formula  symmetry  system  method  remark  result
adsorbed NbI$_{5}$ + adsorbed Si → adsorbed NbI$_{4}$ + adsorbed SiI on Si-terminated NbSi$_{2}$(10-12)  -  -  harmonic transition-state theory on optB88-vdW//rev-vdW-DF2  the same calculation in rev-vdW-DF2 missed its lab check on barriers; the surface itself rearranges; a pose with a barely broken bond is lower; only an estimate, as no saddle converged  log10 of the site-normalized backward rate constant in s⁻¹ at unit coverages, 300 °C -2.1
alpha-quartz SiO$_{2}$  -  defect pair of a Sn atom occupying a Si lattice site and interstitial F (Sn$_\text{Si}$–F$_\text{i}$), charge -1, atom: Sn with 4 O at 1.95 to 1.99 Å and 1 F at 1.99 Å, part of the defect  PBEsol ΔSCF on r²SCAN geometries  such values missed their lab check, which had only other elements  Sn 3d core-level binding energy shift relative to substitutional Sn on the Si site in charge state 0 -1.65 eV
bare TiN(100)  -  reaction RuO4 → RuO4* (between the inhibitors) at a full inhibitor layer of acetylacetone (enol) (bound by Hacac → C5H7O2* + ½ H2; 3.4 per nm²), 1.78 nm² cell, gas at 10 Pa  transition-state theory on r²SCAN+rVV10  not checked against measurements; each molecule is taken to wait as the bound ion; from a constrained structure, not a true saddle; its electronic state is in doubt; the adsorbed precursor is ionized, so this holds only at about one per cell; the top may be a constrained point on the way into the layer; with estimated vibrations  k$_{B}$ T² d ln k/dT for the reaction from the adsorbed state at 250 °C 0.81 eV; base-10 logarithm of the Arrhenius A factor for reaction from the adsorbed precursor state in s⁻¹ at 250 °C 12.1; decadic logarithm of the rate coefficient in s⁻¹ for reaction out of the adsorbed state at 250 °C 4.3
bare a-InGaZnO$_{4}$ surface  -  Hf atom (bonded to 4 Cl, and to 2 O of the surface) of intact adsorbed HfCl4, areal coverage of 0.86 per square nanometer  r²SCAN+rVV10  one small patch, and a learned potential made the glass  smallest bonded Hf–Cl distance 2.33 Å; largest bond length d(Hf–Cl) 2.59 Å; min. Hf-O bond length (to surface) 2.00 Å; distance from Hf to the farthest surface O atom bonded to it 2.23 Å; perpendicular height above the outermost heavy atom of the adsorbate-free substrate 0.5 Å
amorphous 5:1:6 indium-gallium-zinc oxide  -  In atom (neighbours O at 2.14, 2.14, 2.15, 2.18, 2.20 and 2.36 Å; nearest metal Zn at 2.99 Å; 4.17 Å from the defect) at an O vacancy holding two H (charge +1; as two H on metals; the missing O was bonded to 2 In and 1 Ga; nearest metals Ga at 1.7 Å, In at 2.1 Å, Zn at 3.1 Å, In at 3.3 Å and Zn at 3.3 Å)  r2SCAN  a learned potential made the glass; the structure isn't a minimum in HSE06; this form is never the stable one in HSE06  atomic s spin population ρ$_{s}$ in the PAW sphere -0.001 electrons; atomic p spin population (PAW sphere) 0.001 electrons; d-orbital spin population in the atom's PAW sphere 0.001 electrons
gas-phase reaction CHICO → CHCO + I  -  -  a collision-limit estimate on ωB97M-V//PBE0-D3(BJ) with Lindemann falloff  not checked against measurements  upper-limit log10 k (k in s⁻¹) at 300 °C with 100 Pa of N$_{2}$ as bath gas -7.1
NiSi  Pnma, #62  free-standing [100] nanowire (d = 0.42 nm), 6-atom Ni$_{3}$Si$_{3}$ repeat unit  RPBE on rescaled r²SCAN geometries  partly reconstructed from the ideal cut  N(E$_{F}$) (with broadening, E$_{F}$ within the gap) 0.0584 states/(eV atom)
Ca$_{3}$Ga$_{5}$  Cmcm, #63  r2SCAN-relaxed structure, a < b < c  HSE06  -  ⟨v$_{F}$⟩ 6.40 ×10⁵ m/s
Ti$_{2}$InC MAX phase  -  (10-11) surface orientation, [-12-10] transport direction, no grain boundaries, purely diffuse surface scattering  r²SCAN + a Boltzmann size-effect model  not checked against measurements; its bulk resistivity comes from a calculation that missed its lab check  ρ$_{film}$ (5 nm, 295 K) 29.0 μΩ cm; ρ$_{film}$ (10 nm, 295 K) 18.7 μΩ cm; ρ$_{film}$ (20 nm, 295 K) 13.3 μΩ cm
amorphous In-Ga-Zn oxide (In:Ga:Zn = 10:1:1)  -  In atom (bonded to 6 O at 2.14 to 2.25 Å), defect-free, quenched sample 4  r²SCAN with semicore states  such values missed their lab check, which had only other elements; a learned potential made the glass  C_Q (e²qQ/h) of ¹¹⁵In 144 MHz
hydroxylated α-Al$_{2}$O$_{3}$(0001) (15.3 bridging OH/nm²)  -  F atom (bonded to Hf) of intact adsorbed HfF4, areal coverage of 0.73 per square nanometer  r²SCAN+rVV10  -  internuclear distance of the fluorine-hafnium bond 1.91 Å; perpendicular height above the outermost heavy atom of the adsorbate-free substrate 3.8 Å
wet chemical oxidation of the Ga-N bond in GaN (cluster model GaCl$_{2}$(H$_{2}$O)-NH$_{2}$) by aqueous Br$_{2}$  -  3 further explicit waters, etchant at 1 mol/L  LC-ωPBE-D3(BJ)/SMD//B3LYP-D4  this method missed its lab check; includes the metal's uptake of water; the metal may hold too few waters  Gibbs free energy of the reactant complex relative to the separated reactants at 25 °C 28.1 kJ/mol; relative Gibbs energy of the post-reaction complex (25 °C, separated reactants as zero) 17.4 kJ/mol
SiF on Si-terminated C54 TiSi$_{2}$(111) with 8.8 preadsorbed Si atoms per nm²  -  surface cell area 1.36 nm²  r²SCAN+rVV10//rev-vdW-DF2  the same calculation in rev-vdW-DF2 missed its lab check on clean surfaces  formation energy referenced to gas-phase HF, SiH$_{4}$ and H$_{2}$ -0.88 eV
SiCO glass without hydrogen (carbon content 9 at.%, represented by Si$_{42}$C$_{10}$O$_{64}$)  -  reaction Si-O + H2 → Si-H + H-O of one molecule with one Si-O bond, single site chosen for a low-energy transition state: bond length 1.7 Å, Si under attack with 3 O and 1 C neighbors, departing O with 2 Si neighbors and a bond angle of 125°  r²SCAN+rVV10  this method missed its lab check on reaction energies; the glass is a bond-switching model  product-state energy with the free molecule plus empty glass as the zero of energy (negative = more stable) -0.38 eV
Ge atom dissolved interstitially in amorphous Al$_{2}$O$_{3}$  -  most stable site in each amorphous cell, cell-averaged  HSE06 on r²SCAN geometries  not checked against measurements; a learned potential made the glass  ε(4+/2+) − E$_{v}$ 1.89 eV; ε(2+/0) − E$_{v}$ 3.77 eV
pristine Mo(110)  -  reaction MoO2Cl2 → MoOCl2* + O* at a full inhibitor layer of 1-hexyne (bound by BuCCH → C6H9* + ½ H2; 5.9 per nm²), less one molecule per cell,, 1.54 nm² supercell  rev-vdW-DF2//r²SCAN+rVV10  not checked against measurements; other bonds change too  final-state energy with products adsorbed, relative to reactants at infinite separation -3.20 eV